a shorted capacitor of tetragonal (P4mm) BaTiO3 (001) between Pt(001) electrodes, 9 cation planes thick, ending in TiO2, fcc Pt strained to fit the film, abrupt single-domain model, polarity named as it started, planes counted from the interface that the polarization points away from
functional: r2SCAN+rVV10
remark: not checked against measurements; the film lost most of its polarization as it relaxed
mean Bader charge per cation in cation plane 1: 2.15 e
mean Bader charge per cation in cation plane 2: 1.57 e
mean Bader charge per cation in cation plane 3: 2.30 e
mean Bader charge per cation in cation plane 4: 1.56 e
mean Bader charge per cation in cation plane 5: 2.31 e
mean Bader charge per cation in cation plane 6: 1.56 e

two-atom system of uncharged N and Zr in free space, lowest-energy state found, with respect to the isolated atoms
functional: scalar-relativistic Hartree-Fock
remark: not checked against measurements
interatomic potential at 0.45 Å: 808.4 eV
interatomic potential at 0.5 Å: 602.0 eV
interatomic potential at 0.6 Å: 349.9 eV
interatomic potential at 0.7 Å: 205.2 eV
interatomic potential at 0.8 Å: 119.1 eV
interatomic potential at 0.9 Å: 68.14 eV